Simulation summary

With transition-state theory with Eckart tunneling on PW6B95-D3(BJ)//ωB97X-D3(BJ), we obtain for the oxidative addition reaction Co(CO)$_{3}$ + NH$_{3}$ → CoH(NH$_{2}$)(CO)$_{3}$ in the gas phase (remark: the same calculation in ωB97M-V missed its lab check on rates; may be far slower at low pressure) a log10 of the rate constant in cm³ molecule⁻¹ s⁻¹ (100 °C, high-pressure limit) of -26.9, a log10 of the rate constant in cm³ molecule⁻¹ s⁻¹ (200 °C, high-pressure limit) of -23.9, a log10 of the rate constant in cm³ molecule⁻¹ s⁻¹ (300 °C, high-pressure limit) of -21.9 and a log10 of the rate constant in cm³ molecule⁻¹ s⁻¹ (400 °C, high-pressure limit) of -20.5.
Calculations on the gas-phase ligand exchange Al(CH3)2Cl + SiH2Cl2 → Al(CH3)Cl2 + SiH2ClCH3 with transition-state theory with Eckart tunneling on r2SCAN-D4//ωB97X-D3(BJ) (remark: not checked against measurements) yield a log10 of the rate constant in cm³ molecule⁻¹ s⁻¹ (100 °C, high-pressure limit) of -25.2, a log10 of the rate constant in cm³ molecule⁻¹ s⁻¹ (200 °C, high-pressure limit) of -23.2, a log10 of the rate constant in cm³ molecule⁻¹ s⁻¹ (300 °C, high-pressure limit) of -21.8 and a log10 of the rate constant in cm³ molecule⁻¹ s⁻¹ (400 °C, high-pressure limit) of -20.7.